Simulation summary

[r2SCAN meta-GGA] Os2ScSi2 (I4/mmm, No. 139): crystal density = 10.08 g/cc, formation energy with respect to competing phases = 49 meV/atom, E_coh = 6.58 eV per atom, electronic density of states at the Fermi level N(EF) = 0.57 per eV per atom
[r2SCAN meta-GGA] L12 ZrRh3 (Pm-3m): crystal density = 10.95 g/cc, formation energy with respect to competing phases = -113 meV/atom, E_coh = 6.24 eV per atom, electronic density of states at the Fermi level N(EF) = 0.81 per eV per atom
[r2SCAN meta-GGA] GaPd2Ca2 (C2/c, No. 15): crystal density = 5.65 g/cc, formation energy with respect to competing phases = -36 meV/atom, E_coh = 3.84 eV per atom, electronic density of states at the Fermi level N(EF) = 0.23 per eV per atom
[r2SCAN+rVV10] KAsF6 (P-1, No. 2): crystal density = 2.92 g/cc, E_coh = 3.82 eV per atom
[r2SCAN meta-GGA] SrTiN2 (P4/nmm): crystal density = 4.65 g/cc
[r2SCAN meta-GGA] Pd4Cu3In (P4/mmm): crystal density = 10.69 g/cc, formation energy with respect to competing phases = 3 meV/atom, E_coh = 4.11 eV per atom, electronic density of states at the Fermi level N(EF) = 0.25 per eV per atom
[DFT (PBEsol)] AlB2-type MoB2: crystal density = 7.55 g/cc, electronic density of states at the Fermi level N(EF) = 0.49 per eV per atom; vs lab value: density 7.8 g/cm³ (hexagonal)
[r2SCAN+rVV10] CH3NH3SnCl3 (Pm, No. 6): crystal density = 2.40 g/cc, formation energy with respect to competing phases = 44 meV/atom, E_coh = 3.49 eV per atom
[r2SCAN+rVV10] Na2PtTe2 (Immm): crystal density = 6.13 g/cc, formation energy with respect to competing phases = 45 meV/atom, E_coh = 3.44 eV per atom
[r2SCAN meta-GGA] LiGaF4 (Cmmm): crystal density = 4.06 g/cc, E_coh = 4.33 eV per atom
[r2SCAN meta-GGA] La4O2N2Se (R3m): crystal density = 6.45 g/cc, formation energy with respect to competing phases = 36 meV/atom, E_coh = 6.25 eV per atom
[vdW-DF3-opt2] 3R-ZrCl2: crystal density = 4.25 g/cc, formation energy with respect to competing phases = -120 meV/atom
[r2SCAN meta-GGA] antiperovskite AlTi3C: crystal density = 4.19 g/cc, formation energy with respect to competing phases = -15 meV/atom, E_coh = 5.72 eV per atom, electronic density of states at the Fermi level N(EF) = 0.53 per eV per atom
[r2SCAN+rVV10] Cu2Ca3NaO6 (Cm, No. 8): crystal density = 4.20 g/cc, formation energy with respect to competing phases = 4 meV/atom, E_coh = 4.94 eV per atom, electronic density of states at the Fermi level N(EF) = 0.09 per eV per atom
[r2SCAN meta-GGA] NaBiC2O6 (R-3, No. 148): crystal density = 4.71 g/cc, formation energy with respect to competing phases = -6 meV/atom, E_coh = 5.15 eV per atom
[r2SCAN meta-GGA] InZr3C (Pm-3m, No. 221): crystal density = 6.98 g/cc, E_coh = 6.06 eV per atom, electronic density of states at the Fermi level N(EF) = 0.45 per eV per atom
[r2SCAN+rVV10] PdRb2I6 (I4/mmm, No. 139): crystal density = 4.96 g/cc, formation energy with respect to competing phases = 12 meV/atom, E_coh = 2.49 eV per atom
[r2SCAN meta-GGA] BiF (P-3m1, No. 164): crystal density = 8.55 g/cc, formation energy with respect to competing phases = 134 meV/atom, E_coh = 3.19 eV per atom
[r2SCAN meta-GGA] MgHBr (R-3m, No. 166): crystal density = 3.12 g/cc, formation energy with respect to competing phases = 90 meV/atom, E_coh = 2.69 eV per atom
[r2SCAN meta-GGA] BiY2I (R-3m, No. 166): crystal density = 6.66 g/cc, formation energy with respect to competing phases = 231 meV/atom, E_coh = 3.85 eV per atom, electronic density of states at the Fermi level N(EF) = 0.53 per eV per atom
[r2SCAN+rVV10] CuAgLi2Te2 (Pmc21, No. 26): crystal density = 5.97 g/cc, formation energy with respect to competing phases = 41 meV/atom, E_coh = 3.17 eV per atom
[DFT (PBEsol)] Be3Os2Si (C2, No. 5): crystal density = 11.23 g/cc, electronic density of states at the Fermi level N(EF) = 0.72 per eV per atom
[r2SCAN meta-GGA] Mg2IrH3 (P4/mmm): crystal density = 6.03 g/cc, formation energy with respect to competing phases = 23 meV/atom, E_coh = 3.34 eV per atom, electronic density of states at the Fermi level N(EF) = 0.08 per eV per atom
[r2SCAN meta-GGA] CoBaP (P213, No. 198): crystal density = 6.09 g/cc, E_coh = 4.07 eV per atom, electronic density of states at the Fermi level N(EF) = 0.42 per eV per atom